Simulation summary

| formula | system | method | remark | result |
|---|---|---|---|---|
| HNEt2 adsorbed on fluorinated α-Al2O3(0001), with 15.3 bridging F per nm² | associative (non-dissociative) adsorption at 0.73 nm⁻² | RPBE-D3//r2SCAN+rVV10 | not checked against measurements | adsorption energy (negative if bound) -0.39 eV |
| amorphous In-Ga-Zn oxide (In:Ga:Zn = 1:1:2) | Zn atom (bonded to 5 O; 3.99 Å from the defect) at interstitial H (charge -1; as a hydroxyl; nearest metals Zn at 2.6 Å, Zn at 2.6 Å, Ga at 2.6 Å, Ga at 2.6 Å and In at 2.9 Å) | DFT (r2SCAN) | such values missed their lab check; a learned potential made the glass; metals trap two of the electrons, and in HSE06 such forms are almost never as stable as charge +1; includes a lasting rearrangement of the glass | quadrupole coupling C_Q of ⁶⁷Zn 22.9 MHz; field-gradient asymmetry η 0.19 |